Calculated properties

1. Cd6S4SeTe [P3m1, #156]: DFT (PBEsol) energy of formation -0.56 eV per atom
2. Na2Zn2SiSe [P4mm]: DFT-LDA (remark: doubtful: it includes the strain energy of another functional's geometry) energy of formation -0.33 eV per atom
3. Pb2HgSe3 [Immm, #71]: DFT-LDA (remark: doubtful: it includes the strain energy of another functional's geometry) energy of formation -0.32 eV per atom
4. Sb2CuSn [Fm-3m, #225]: DFT (PBE) (remark: doubtful: it includes the strain energy of another functional's geometry) energy of formation 0.34 eV per atom
5. theta-Ga2Cu [P4/mmm]: DFT (PBEsol) energy of formation 0.01 eV per atom
6. Pb2GeSiO8 [Cmm2, #35]: SevenNet-l3i5 (machine-learned potential) energy of formation -1.35 eV per atom
7. In4Ga3P6As [R3m, #160]: PET-OMat-S (machine-learned potential) energy of formation -0.27 eV per atom
8. In2S2Te [I4/mmm, #139]: WC (remark: doubtful: it includes the strain energy of another functional's geometry) energy of formation -0.10 eV per atom
9. TaNbHfN3 [Amm2, #38]: DFT (PBEsol) energy of formation -1.43 eV per atom
10. Mn5Si3-type Zr5Si3 [P63/mcm]: PET-MAD-S 1.6 (machine-learned potential) energy of formation -0.88 eV per atom [experimental value: formation enthalpy -613 kJ/mol, or -0.794 eV/atom]
11. Ca2CrNbO6 [P21/m, #11]: PBE+U energy of formation -3.10 eV per atom
12. La2Mn2I [P-6m2, #187]: DFT (PBEsol) energy of formation -0.45 eV per atom